Computed values

| formula | symmetry | system | theory | remark | result |
|---|---|---|---|---|---|
| the gas-phase reaction Ni(C2H4)(CO)3 → Ni(C2H4)(CO)2 + CO | - | - | a collision-limit estimate on r2SCAN-D4//PBE0-D3(BJ) | not checked against measurements | log10(k∞,max/s⁻¹) at 200 °C 6.9; log10(k∞,max/s⁻¹) at 300 °C 8.7; log10(k∞,max/s⁻¹) at 400 °C 10.0 |
| the reaction TaF5(g) + 5 AlCl3(g) + 5/2 H2(g) → Ta(s) + 5 AlCl2F(g) + 5 HCl(g) | - | - | r2SCAN+rVV10//rev-vdW-DF2 | this method missed its lab check, putting depositions too far uphill | E_elec(products) − E_elec(reactants) 4.46 eV; reaction free energy at 200 °C with each gas at 1 bar 3.17 eV; reaction free energy at 300 °C with each gas at 1 bar 2.90 eV; reaction free energy at 400 °C with each gas at 1 bar 2.63 eV |
| cubic diamond (C) | - | Te_C center, charge state +2 | r2SCAN | - | diagonal element of the isotropic on-site force-constant matrix of Te 60.1 eV/Å² |
| InP | F-43m, cubic | constant hydrostatic P = 4 GPa, tension ∥ [111], other σ_ij relaxed, σ and ε referenced to the state under P alone | RPBE | - | tensile Cauchy stress σ at a strain of 15% 13.3 GPa |
| Al | Fm-3m, cubic | (210) surface plane, 16.1 Å thick slab, relaxed (1×1) surface, cleaved between atomic layers 0.89 Å apart, Al atom 1.68 Å below the topmost atom | r2SCAN | - | atomic displacement along the outward surface normal from the bulk-truncated position 0.00 Å; lateral atomic relaxation from the bulk-truncated position 0.01 Å; Bader charge 0.00 e; minimum Al-Al distance 2.762 Å |
| the intermediate in the aqueous cleavage of the Si-H bond of Si(SiH3)(OH)2-H (a cluster model of silicon) by HF2⁻ | - | 3 further explicit waters, etchant at 1 mol/L, associative path; at this point: adduct | ωB97M-V/SMD//B3LYP-D4 | - | Wiberg bond order between the central Si and the leaving H 0.86; IAO-derived charge of the silicon center 1.26 e; partial charge on the leaving hydrogen from intrinsic atomic orbital analysis -0.22 e; Si-F Wiberg bond order (new bond) 0.41 |
| Ge–Si bond cleavage in Ge(GeH3)2(OH)-SiH3 (a cluster model of SiGe) by F⁻ in aqueous solution | - | explicit solvation by 3 extra waters, 1 molar etchant, direct channel, not via an adduct | r2SCAN-D4/SMD//B3LYP-D4 | this method missed its lab check; no saddle was found, so a constrained structure stands in for it | ΔG(TS1) vs. separated reactants (Ge-F forms, Ge-Si breaks, 25 °C) 136.0 kJ/mol |
| Ni2Si | Pnma, orthorhombic | Ti_Ni center, 4c Ni position, closest atom Si at 2.32 Å | r2SCAN | not checked against measurements | relative formation energy of Ti (most stable site = 0) under extreme Ni-rich conditions, at which a native defect forms at no energy cost 1.41 eV; relative formation energy of Ti (most stable site = 0) under extreme Si-rich conditions, at which a native defect forms at no energy cost 0.00 eV; formation energy relative to the most stable Ti site, at the midpoint of the chemical potential range 0.00 eV |
| wurtzite AlN co-doped with Mg (8.33% of cation sites) and Si (8.33% of cation sites) | - | (0001) film, +1% biaxial strain, one Al40Mg4Si4N48 SQS | PBEsol | not checked against measurements | open-circuit LA velocity along c, v_L^D 10.34 km/s |
| low-density amorphous InGaZnO4 (5.24 g/cm³) | - | In atom (bonded to 5 O; 2.82 Å from the defect) at interstitial H (charge -1; as H on metal; nearest metals Zn at 1.8 Å, In at 1.9 Å, Zn at 2.7 Å, Ga at 2.7 Å and In at 2.8 Å) | LAK on r2SCAN geometries | such values missed their lab check, which had only other elements; a learned potential made the glass; usually not the lowest form at this charge; includes a lasting rearrangement of the glass | C_Q (e²qQ/h) of ¹¹⁵In 289 MHz |
| solid Ga(PMe3)ClH2 | - | molecular P21 phase with a 2-formula-unit primitive cell | r2SCAN+rVV10//rev-vdW-DF2 | the same calculation in rev-vdW-DF2 missed its lab check on differences between like compounds | sublimation energy excluding zero-point and thermal contributions 94.6 kJ/mol; molar sublimation enthalpy Δ_subH_m(298 K) 89.6 kJ/mol |
| isolated Co adatom on the clean (010) surface of NiSi (space group Pnma, shortest axis b) | - | - | r2SCAN+rVV10 | functionals disagree on its spin; the thin slab distorts; the surface is metastable, as it has a lower form | nearest-neighbour distance to Si at the saddle point for the most facile hop 2.19 Å; saddle-point height over the outermost atom of the clean surface, lowest-energy hopping path 1.21 Å; Bader charge at the saddle point of the lowest-barrier hop 0.00 e; magnitude of the adatom's Hirshfeld spin moment at the transition state of the lowest-barrier hop 1.93 μB |
| β-Ga2O3 | - | (V_Ga–H_i) defect complex, charge -1, spin 1/2, on the Ga site with 4 O at a mean 1.84 Å, about Cs symmetry, nucleus: O with 4 Ga at 1.87 to 2.09 Å, 2.74 Å from the atom with the most spin, mean of 2 alike | HSE06 | - | oxygen-17 hyperfine interaction tensor eigenvalue closest to zero 0.45 MHz; ¹⁷O HFC principal value A_ii (second largest in magnitude) 0.57 MHz; largest-magnitude principal value of the ¹⁷O hyperfine tensor -13.9 MHz; core-polarization contribution to the ¹⁷O isotropic hyperfine coupling constant 3.72 MHz |
| the gas-phase dissociative ionization e⁻ + InH2(OH2) → InH(OH2)⁺ + H + 2 e⁻ | - | - | PBE0-D3(BJ)//ωB97X-D3(BJ) | not checked against measurements | 0 K thermochemical limit for the reaction 8.62 eV |
| gas-phase reaction Al(CH3CH2CH2CH2)(CH3)2 → AlH(CH3)2 + CH3CH2CHCH2 | - | - | ωB97M(2)//PBE0-D3(BJ) | the same calculation in ωB97M-V missed its lab check on main-group barriers | enthalpy of activation at 298 K for a single step 122.5 kJ/mol |
| ZrCp(NMe2)3 adsorbed on Si(100)-(2×1), with one OH and one H on each dimer, and every OH on the same side of the row | - | coverage 0.85 per nm², reacted: ZrC11H24N3 (with H from the surface, on O) | ωB97M-V//r2SCAN+rVV10 | not checked against measurements; other products may be lower | reactive adsorption energy from the gas (negative if exothermic) -2.68 eV |
| gaseous Zr(OEt)2 | - | name: diethoxozirconium | ωB97X-D3(BJ) | a ground state's spin is unsure | Zr(center)–O(ligand) distance 1.903 Å; O-Zr-O bond angle 126 ° |
| gaseous MoCl5(OMe2) | - | name: pentachloro(dimethyl ether)molybdenum | ωB97M-V//ωB97X-D3(BJ) | - | ΔE_relax (cation, neutral geometry → cation geometry) -0.20 eV; anion relaxation energy (E_relaxed − E_neutral geometry) -0.32 eV |
| tetragonal (P42/nmc) ZrO2 with Gd on 6.25% of the cation sites and compensating vacancies on 1.56% of the O sites | - | clamped to the polar phase's (111) plane at +3% biaxial strain, in its own lowest orientation, one quasi-random Zr30Gd2O63 cell | r2SCAN+rVV10 | this method missed its lab check; the tetragonal cell is distorted, and is tetragonal only on average | mean static relative permittivity at constant strain 43.1; static permittivity normal to the film at fixed strain, with its fourfold axis at about 55° to the film's normal 25.5; minimum principal static dielectric constant (clamped, constant strain) 20.9; intermediate principal static dielectric constant (strain-clamped) 36.1; largest eigenvalue of the static dielectric tensor at fixed strain 72.3 |
| antipolar ZrO2 (orthorhombic, Pbca, No. 61) with cation-site occupancies of 6.25% Gd and 3.12% Ce and a compensating O-site vacancy fraction of 1.56% | - | 0 GPa, Zr29Gd2CeO63 quasirandom supercell, single configuration | r2SCAN+rVV10 | - | effective number of nearest neighbors of Gd 6.8; average bond length of Gd 2.311 Å; effective number of nearest neighbors of Zr 6.7; average bond length of Zr 2.147 Å; effective number of nearest neighbors of Ce 6.7; average bond length of Ce 2.284 Å |
| 16-formula-unit anatase TiO2 cell containing 1 substitutional Ga_Ti and 1 interstitial H_i | - | lowest in energy of the arrangements tried, cell shape and volume relaxed, space group P1 | r2SCAN+rVV10 | not checked against measurements | average Ti bond length 1.945 Å; shortest Ti–ligand distance 1.810 Å; effective number of neighbours coordinating titanium 5.9; largest Ti displacement magnitude u_max from ideal positions 0.14 Å; average Ga bond length 1.959 Å; shortest Ga–ligand distance 1.901 Å |
| Be/W co-substituted anatase TiO2 with 1 Be and 1 W on the Ti sublattice per 8 f.u. | - | minimum-energy configuration among those examined, symmetry P1, at zero applied stress, ideal anatase axes ordered a ≤ b | PBEsol on r2SCAN+rVV10 geometries | not checked against measurements | mean Born dynamical charge of titanium in the a direction 6.37 e; average Z*_bb(Ti) 6.56 e; site-averaged BEC of Ti along c 5.41 e; mean Born dynamical charge of beryllium in the a direction 2.70 e; average Z*_bb(Be) 2.25 e; site-averaged BEC of Be along c 2.37 e |
| a free-standing (111) film of 5 cation layers cut from polar orthorhombic (Pca21) Hf0.5Zr0.5O2 | - | polar axis c, Hf and Zr in alternate planes, with 1 H2O taken up on each face per 45 Å² cell | PBEsol on r2SCAN+rVV10 geometries | not checked against measurements | parent-crystal ΔE vs. bulk monoclinic (P21/c) 55.2 meV per cation |
| amorphous HfO2 on amorphous In2O3 | - | O atom (bonded to 3 In at 2.03 to 2.10 Å; 1.6 Å into the amorphous In2O3 from the interface) in a stack | HSE06 ΔSCF | atoms' shifts narrowly missed their lab check; one small model of the interface | ΔBE(O 1s) vs. the amorphous In2O3 interior mean -0.53 eV |